Crystal, System, Theory, Remark, Adsorption energy E_ads (negative = exothermic) [eV]
Co2(CO)8 on α-cristobalite SiO2(101) with 4.9 single silanols per nm², "coverage 0.61 per nm², intact", rev-vdW-DF2//r2SCAN+rVV10, the same calculation in r2SCAN+rVV10 missed its lab check, -0.52